DFT results

Within PBEsol, K2Tl3InBr6 (space group C2) (+1.5% biaxial strain in the (001) plane, other dimensions held) is found to have an elastic strain energy of 1.922 meV atom⁻¹ and a direction-averaged in-plane stress σ<sub>ip</sub> (positive for tension) of 0.567 GPa.
rhombohedral Gd<sub>2</sub>O<sub>3</sub> (gadolinium sesquioxide) (space group R-3c, No. 167) was studied in r2SCAN, where its highest zone-center phonon frequency of the computed cell equals 568.2 cm⁻¹ and its largest on-site spin moment equals 6.914 Bohr magnetons.
Within rSCAN, tetragonal LiTi<sub>2</sub>As<sub>3</sub> (space group P-4m2, No. 115) is found to have a heat of formation of -0.72 eV atom⁻¹.
SbSI (space group C2/m) was studied in r2SCAN+D3(BJ) (remark: without LO-TO splitting), where its ω<sub>max</sub>(Γ) equals 322 cm⁻¹.
In4AlSb5 (space group R3m) was studied in PBEsol, where its volume per atom equals 33.5 Å^3/atom.
orthorhombic TiPt<sub>5</sub> (space group Cmmm, No. 65) was studied in SevenNet-0 (machine-learned potential), where its lowest optical-branch frequency at the BZ center (negative for an imaginary mode) equals 42.74 cm⁻¹.
rhombohedral lanthanum aluminium oxide was studied in QSGW, where its computed E<sub>gap</sub> equals 6.37 eV. Experiment gives it a band gap of 5.6 eV (perovskite).
Within PBEsol, Sr2AgZn (space group Amm2) is found to have a N(E) within ~0.2 eV of E<sub>F</sub> of 0.672 states/eV per atom, a mean magnitude of the group velocity on the Fermi surface of 4.303 10⁵ m/s, a VRH shear modulus G of 12.60 GPa, a Hill Young's modulus E<sub>H</sub> of 33.04 GPa, a direction-averaged Drude plasma frequency of 3.927 eV and an orientation-averaged ρλ product of 18.72 10⁻¹⁶ Ω m².
Within HSE06, cubic Zr<sub>4</sub>C<sub>3</sub>O (space group Pm-3m, No. 221) is found to have a transverse acoustic velocity v<sub>T</sub> in polycrystalline form of 5.189 km s⁻¹ and a Debye temperature from elastic constants of 732.9 K.
Within HSE06, tetragonal LuPd<sub>2</sub>Ag (space group P4/mmm, No. 123) is found to have a volume per atom of 17.5 Å^3/atom.
Within r2SCAN, monoclinic Sr<sub>2</sub>CaSnTe<sub>4</sub> (space group P2/m, No. 10) (remark: without LO-TO splitting) is found to have an ω<sub>max</sub>(Γ) of 179 cm⁻¹.
Within MACE-MPA-0 (machine-learned potential), tetragonal HfFePt<sub>2</sub> (space group P4/mmm, No. 123) is found to have a highest zone-center phonon frequency of the computed cell of 203.4 cm⁻¹.